{"formula": "FeKO4Pt", "sg": "P-1, no. 2", "xc": "r²SCAN+U", "calculated Eg (direct) [eV]": 2.11}
{"formula": "B2C4ClF27OSSi", "sg": "P1, no. 1", "xc": "HSE06", "calculated Eg (direct) [eV]": 6.19}